formula, symmetry, observed, method, result
trigonal AgAlS₂, P3m1, "AgAlS2 (chalcopyrite, I-42d): density = 3.93 g/cm³ (298 K)", DFT (r2SCAN), density 4.50 g/cm³; energy above competing phases 74 meV/atom; cohesive energy 3.93 eV/atom
orthorhombic PaFeC₂, Amm2, -, DFT (r2SCAN), density 10.53 g/cm³; cohesive energy 6.78 eV/atom; states at Fermi level 0.209 per eV per atom
tetragonal Be₃ZnPo₄, I4̄2m, -, DFT (r2SCAN), density 7.20 g/cm³; energy above competing phases 9 meV/atom; cohesive energy 2.86 eV/atom
half-Heusler ZrIrAs, F-43m, -, DFT (r2SCAN), density 10.37 g/cm³; energy above competing phases -44 meV/atom; cohesive energy 6.29 eV/atom
trigonal ZrNb₃Al₂C₂, P3m1, -, DFT (PBEsol), density 6.24 g/cm³; states at Fermi level 0.44 per eV per atom
cubic Ba₂ZrTiO₆, Fm3̄m, -, DFT (r2SCAN), density 6.16 g/cm³; cohesive energy 6.65 eV/atom
monoclinic RbKWO₄, C2/m, -, DFT (r2SCAN), density 4.57 g/cm³; energy above competing phases 6 meV/atom; cohesive energy 5.35 eV/atom
orthorhombic Li₃SrNi₃N₃, Pmm2, -, r²SCAN+rVV10, density 4.13 g/cm³; energy above competing phases 31 meV/atom; cohesive energy 4.03 eV/atom; states at Fermi level 0.33 per eV per atom
triclinic Sr₂(S₂O₇)(SO₄), P1, -, r²SCAN+rVV10, density 3.25 g/cm³; energy above competing phases 33 meV/atom; cohesive energy 4.92 eV/atom
rhombohedral BaPb₃S₄, R3m, -, r²SCAN+rVV10, density 6.48 g/cm³; cohesive energy 4.08 eV/atom
tetragonal KGaGe, P4/nmm, -, DFT (r2SCAN), density 3.91 g/cm³; energy above competing phases 69 meV/atom; cohesive energy 2.74 eV/atom; states at Fermi level 0.17 per eV per atom
zinc-blende AlSb, -, "density = 4.28 g/cm³, cohesive energy = 3.3 eV per atom (zincblende)", DFT (r2SCAN), density 4.19 g/cm³; energy above competing phases -270 meV/atom; cohesive energy 3.34 eV/atom